Q: What does r2SCAN meta-GGA give for K2HfH6 (P-62m)?
A: The bulk modulus is 41 GPa.

Task: estimate the vdW-DF2 result for CdBeHg2Te4 (I-42m).
Answer: bulk modulus 32 GPa